DFT results

ωB97M-V//ωB97X-D3(BJ) run on reactant-side complex (gas-phase protolysis, Ti(CH3O)F3 + CH3OH → Ti(CH3O)2F2 + HF), in the singlet electronic state (remark: not checked against measurements) finished: enthalpy at 298 K relative to the separated reactants = -51.2 kJ/mol
ωB97M-V//ωB97X-D3(BJ) run on the reactant complex of the gas-phase protolysis Ta(CH3)3Cl2 + CH3SH → Ta(CH3S)(CH3)3Cl + HCl, singlet (remark: not checked against measurements) finished: enthalpy at 298 K relative to the separated reactants = -25.0 kJ/mol
r2SCAN-D4//ωB97X-D3(BJ) run on product complex of the gas-phase silylation MoH2Cp2 + Si2Cl6 → MoH(SiCl3)Cp2 + SiHCl3, in the singlet electronic state (remark: not checked against measurements) finished: enthalpy at 298 K relative to the separated reactants = -92.8 kJ/mol
PW6B95-D3(BJ)//ωB97X-D3(BJ) run on the product complex of the gas-phase silylation MoCp2Cl2 + SiH4 → Mo(SiH3)CpCl2 + CpH, singlet (remark: not checked against measurements) finished: enthalpy at 298 K relative to the separated reactants = 40.2 kJ/mol
r2SCAN-D4//ωB97X-D3(BJ) run on reactant complex (RC) for the ligand-exchange reaction InH2F + BH3 → InH3 + BH2F in the gas phase, in the singlet electronic state (remark: not checked against measurements) finished: enthalpy at 298 K relative to the separated reactants = -126.0 kJ/mol
PW6B95-D3(BJ)//ωB97X-D3(BJ) run on reactant-side complex (gas-phase protolysis, WBr5 + HCOOH → W(HCOO)Br4 + HBr), in the doublet electronic state (remark: not checked against measurements; strong spin-orbit coupling is left out) finished: enthalpy at 298 K relative to the separated reactants = -69.8 kJ/mol
r2SCAN-D4//ωB97X-D3(BJ) run on encounter complex of NbCl5 and CH3C(O)OH in the gas-phase protolysis yielding Nb(CH3C(O)O)Cl4 and HCl, in the singlet electronic state (remark: not checked against measurements) finished: enthalpy at 298 K relative to the separated reactants = -88.9 kJ/mol
r2SCAN-D4//ωB97X-D3(BJ) run on reactant-side complex (gas-phase protolysis, Ta(OH)F4 + H2O → Ta(OH)2F3 + HF), in the singlet electronic state (remark: not checked against measurements) finished: enthalpy at 298 K relative to the separated reactants = -84.3 kJ/mol
r2SCAN-D4//ωB97X-D3(BJ) run on the reactant complex of the gas-phase abstraction Ru(C2H5)Cp(CO)2 + F → Ru(C2H4)Cp(CO)2 + HF, doublet (remark: not checked against measurements) finished: enthalpy at 298 K relative to the separated reactants = -191.0 kJ/mol
ωB97M-V//ωB97X-D3(BJ) run on the reactant complex of the gas-phase abstraction Al(N(CH3)2)3 + NH2 → Al(CH3NCH2)(N(CH3)2)2 + NH3, doublet (remark: not checked against measurements) finished: enthalpy at 298 K relative to the separated reactants = -170.8 kJ/mol
ωB97M-V//ωB97X-D3(BJ) run on product complex of the gas-phase abstraction Ti(N(CH3)2)2Cl2 + SiH3 → Ti(N(CH3)2)2Cl + SiH3Cl, in the doublet electronic state (remark: not checked against measurements) finished: enthalpy at 298 K relative to the separated reactants = -76.2 kJ/mol
ωB97M-V//ωB97X-D3(BJ) run on the product complex of the gas-phase ligand exchange SnH3Cl + AlH3 → SnH4 + AlH2Cl, singlet (remark: not checked against measurements) finished: enthalpy at 298 K relative to the separated reactants = -104.3 kJ/mol
PW6B95-D3(BJ)//ωB97X-D3(BJ) run on reactant complex of the gas-phase protolysis Pt(CH3)(NH2)2Cp + NH3 → Pt(NH2)3Cp + CH4, in the singlet electronic state (remark: not checked against measurements) finished: enthalpy at 298 K relative to the separated reactants = -28.6 kJ/mol
PW6B95-D3(BJ)//ωB97X-D3(BJ) run on encounter complex of PtCl2(CO)2 and CH3C(O)OH in the gas-phase protolysis yielding Pt(CH3C(O)O)Cl(CO)2 and HCl, in the singlet electronic state (remark: not checked against measurements) finished: enthalpy at 298 K relative to the separated reactants = -34.2 kJ/mol
PW6B95-D3(BJ)//ωB97X-D3(BJ) run on the reactant complex of the gas-phase abstraction Ru(CH3)Cp(CO)2 + O → Ru(CH2)Cp(CO)2 + OH, triplet (remark: not checked against measurements) finished: enthalpy at 298 K relative to the separated reactants = -27.3 kJ/mol
PW6B95-D3(BJ)//ωB97X-D3(BJ) run on an intermediate of the gas-phase oxidative addition Pt(acac)2 + CH4 → PtH(acac)2(CH3), singlet, with both the old and the new bonds; acac: acetylacetonate (remark: not checked against measurements) finished: enthalpy at 298 K relative to the separated reactants = 154.3 kJ/mol
PBE0-D3(BJ)//ωB97X-D3(BJ) run on product complex (PC) for the ligand exchange InH2Cl(g) + AlH3(g) → InH3(g) + AlH2Cl(g), in the singlet electronic state (remark: not checked against measurements) finished: enthalpy at 298 K relative to the separated reactants = -152.2 kJ/mol
PBE0-D3(BJ)//ωB97X-D3(BJ) run on the reactant complex of the gas-phase oxidative addition Mo(CH2CHCHCH2)2 + H2O → MoH(CH2CHCHCH2)2(OH), triplet (remark: not checked against measurements) finished: enthalpy at 298 K relative to the separated reactants = -26.1 kJ/mol
PBE0-D3(BJ)//ωB97X-D3(BJ) run on intermediate of the gas-phase ligand exchange Ni(CH2CHCH2)Cp + Al(N(CH3)2)3 → Ni(N(CH3)2)Cp + Al(CH2CHCH2)(N(CH3)2)2, singlet spin state, old bonds retained alongside the new (remark: not checked against measurements) finished: enthalpy at 298 K relative to the separated reactants = -61.3 kJ/mol
PW6B95-D3(BJ)//ωB97X-D3(BJ) run on an intermediate of the gas-phase silylation Ti(N(CH3)2)4 + SiH2Cl2 → Ti(N(CH3)2)3(SiHCl2) + HN(CH3)2, singlet, whose only reacting bonds are the old Ti-N and the new H-N (remark: not checked against measurements) finished: enthalpy at 298 K relative to the separated reactants = 57.5 kJ/mol
PW6B95-D3(BJ)//ωB97X-D3(BJ) run on reactant complex of the gas-phase silylation Ru(Me-amd)2(CO)2 + SiH2Cl2 → Ru(Me-amd)(SiHCl2)(CO)2 + HMe-amd, singlet; HMe-amd: N,N'-dimethylacetamidine, Me-amd: N,N'-dimethylacetamidinate (remark: not checked against measurements) finished: enthalpy at 298 K relative to the separated reactants = -20.5 kJ/mol
PW6B95-D3(BJ)//ωB97X-D3(BJ) run on reactant complex of the gas-phase ligand exchange Rh(EtCp)(CO)2 + Al(CH3)3 → Rh(CH3)(CO)2 + Al(EtCp)(CH3)2, in the singlet electronic state (remark: not checked against measurements) finished: enthalpy at 298 K relative to the separated reactants = -58.3 kJ/mol
r2SCAN-D4//ωB97X-D3(BJ) run on an intermediate of the gas-phase oxidative addition Ir(C2H4)(acac) + CH4 → IrH(C2H4)(acac)(CH3), singlet, with both the old and the new bonds; acac: acetylacetonate (remark: not checked against measurements) finished: enthalpy at 298 K relative to the separated reactants = -78.7 kJ/mol
PW6B95-D3(BJ)//ωB97X-D3(BJ) run on reactant complex of the gas-phase oxidative addition CuCp + H2O → CuHCp(OH), in the singlet electronic state (remark: not checked against measurements) finished: enthalpy at 298 K relative to the separated reactants = -75.0 kJ/mol